DFT results

[DFT-PBEsol] CaGa₂Sb₂O₇ in R32, #155 (remark: without LO-TO splitting): highest phonon wavenumber at q = 0 (without LO–TO splitting) = 848 1/cm
[DFT (r2SCAN)] Ag₂HgGeS₂Te₂ in Fmm2, #42, lattice fixed to that of Ag₂HgSnS₂Te₂ (remark: without LO-TO splitting): highest phonon wavenumber at q = 0 (without LO–TO splitting) = 330 1/cm
[SevenNet-l3i5 (machine-learned potential)] AgCuBr₆ in P312, #149 (remark: doubtful: it relaxed to a cell whose proportions differ from the given one's by over 8%; without LO-TO splitting): highest phonon wavenumber at q = 0 (without LO–TO splitting) = 175 1/cm
[DFT-PBEsol] PbTiF₆ in Fm3̄m, #225, ε_[001] = -3%, uniaxial (remark: without LO-TO splitting): highest phonon wavenumber at q = 0 (without LO–TO splitting) = 645 1/cm
[SevenNet-0 (machine-learned potential)] SrNb₂O₆ in C2/m, #12 (remark: without LO-TO splitting): highest phonon wavenumber at q = 0 (without LO–TO splitting) = 818 1/cm
[DFT-PBEsol] CsNO₂ in Amm2, #38 (remark: without LO-TO splitting): highest phonon wavenumber at q = 0 (without LO–TO splitting) = 1315 1/cm
[DFT (r2SCAN)] Sr₂CaO₃ in P3̄m1, #164 (remark: without LO-TO splitting): highest phonon wavenumber at q = 0 (without LO–TO splitting) = 478 1/cm
[DFT (r2SCAN)] B5N4Sb in I-4 (remark: without LO-TO splitting): highest phonon wavenumber at q = 0 (without LO–TO splitting) = 1004 1/cm
[MACE-MPA-0 (machine-learned potential)] Na₂SiP₂ in Ibam, #72 (remark: without LO-TO splitting): highest phonon wavenumber at q = 0 (without LO–TO splitting) = 443 1/cm
[DFT (r2SCAN)] InAl₄PAs₄ in R3m, #160 (remark: without LO-TO splitting): highest phonon wavenumber at q = 0 (without LO–TO splitting) = 438 1/cm
[DFT-PBEsol] CaLaAgGa in F-43m (remark: without LO-TO splitting): highest phonon wavenumber at q = 0 (without LO–TO splitting) = 171 1/cm
[DFT-PBEsol] LaAg₂Zn in R3̄m, #166 (remark: without LO-TO splitting): highest phonon wavenumber at q = 0 (without LO–TO splitting) = 161 1/cm